Computed values

* Mg₂TeSe (P6̄m2): r2SCAN+rVV10 D_calc 4.57 g/cm³, formation energy with respect to competing phases 60 meV per atom, atomization energy per atom 3.40 eV atom⁻¹
* Cd₅HgTe₆ (P31m): r2SCAN+rVV10 D_calc 6.10 g/cm³, formation energy with respect to competing phases 6 meV per atom, atomization energy per atom 2.32 eV atom⁻¹
* SnNaN (P6₃mc): r2SCAN+rVV10 D_calc 4.96 g/cm³, formation energy with respect to competing phases 18 meV per atom, atomization energy per atom 3.33 eV atom⁻¹
* Os₃Y₅ (P4/ncc): r2SCAN D_calc 9.02 g/cm³, formation energy with respect to competing phases 100 meV per atom, atomization energy per atom 5.79 eV atom⁻¹, DOS(EF) 0.51 per eV per atom